DFT results

When Sr2Au2Zn3Si3 [C2, No. 5] is calculated with vdW-DF (remark: doubtful: the cell and its end members may not have kept one structure), the ΔH_mix relative to SrAuZn3 (I4mm) and SrAuSi3 (I4mm) is 18.82 meV/atom.